{"formula": "2H-SiC(10-10)", "case": "8.0-Å-thick slab passivated with hydrogen", "xc": "optB88-vdW", "ionization potential [eV]": 5.09}
{"formula": "NiAs-type CrSb(11-20)", "case": "7.9 Å slab", "xc": "DFT-LDA", "density of states within about 0.2 eV of the Fermi level [states/eV per atom]": 0.585, "spin polarisation near the Fermi level [%]": 57.88, "largest spin moment on one atom [μB]": 3.698}
{"formula": "CsC8(10-10)", "sg": "P6/mmm", "case": "17.2 Å slab", "xc": "DFT (PBEsol)", "work function [eV]": 2.86}
{"formula": "TiZr2N3", "sg": "P-3m1", "xc": "DFT (PBE)", "volume [Å³ per atom]": 11.3}
{"formula": "KNaLi2Se2", "sg": "P4mm", "case": "Br substitutional on Se (Br_Se) (site 1 of 2), substituted fraction x = 1/8", "xc": "PW91", "remark": "doubtful: it includes the strain energy of another functional's geometry", "substitution energy [eV]": 0.98}
{"formula": "diamond cubic Si", "sg": "Fd-3m", "case": "neutral Li interstitial (Li_i), supercell size: 54 atoms, reference: pure elements", "xc": "WC", "remark": "doubtful: it includes the strain energy of another functional's geometry", "defect formation energy [eV]": 0.27}
{"formula": "HfVO4", "case": "slab model of the (010) surface, thickness ≈ 13 Å, indexed as {110} in the underlying tetragonal cell, S substituted for the outermost O", "xc": "DFT-LDA", "work function [eV]": 5.54}
{"formula": "In2GaPAs2", "sg": "P3m1", "case": "Pb substitutional on In (Pb_In) (next to 3 As and 1 P), substituted fraction x = 1/8", "xc": "DFT (PBE)", "lattice constant a [Å]": 4.243, "lattice constant c [Å]": 10.45, "mean distance from the doped site to its 4 nearest neighbours [Å]": 2.733, "change in volume per atom [%]": 1.893}
{"formula": "wurtzite MgO", "sg": "P63mc", "case": "(10-10) surface, 14.3 Å film", "xc": "HSE06 hybrid DFT", "calculated smallest direct gap [eV]": 4.509, "observed": "bulk MgO (rock-salt, Fm-3m): band gap 7.8 eV (approximate)"}
{"formula": "TaTiN2", "sg": "P4/mmm", "xc": "DFT (PBE)", "density of states within about 0.4 eV of the Fermi level [states/eV per atom]": 0.434}
{"formula": "CdGePAs(11-20)", "sg": "R3m", "case": "6.2 Å slab", "xc": "DFT (PBEsol)", "density of states within about 0.2 eV of the Fermi level [states/eV per atom]": 0.321}
{"formula": "CaZrO3", "sg": "P3m1", "xc": "DFT-LDA", "bulk modulus [GPa]": 158, "observed": "CaZrO3 (GdFeO3-type perovskite, Pnma): bulk modulus 154 GPa (isothermal, from high-pressure compression)"}
{"formula": "SnGe3Si2N8", "sg": "Pm", "case": "neutral vacancy on the Ge sublattice (V_Ge) (site 2 of 3), 28 atoms per supercell", "xc": "LAK", "net spin moment of the cell [μB]": 4, "largest spin moment on one atom [μB]": 0.714}
{"formula": "Pt4NiSi5", "sg": "P3m1", "xc": "DFT (PBE)", "lattice constant a [Å]": 3.784, "lattice constant c [Å]": 12.91}
{"formula": "WN(10-10)", "sg": "P6_3mc", "case": "7.5 Å slab", "xc": "r2SCAN+rVV10", "density of states within about 0.4 eV of the Fermi level [states/eV per atom]": 0.530}
{"formula": "KNaSb2O6", "sg": "R3", "xc": "MACE-MPA-0 (machine-learned potential)", "bulk modulus [GPa]": 51}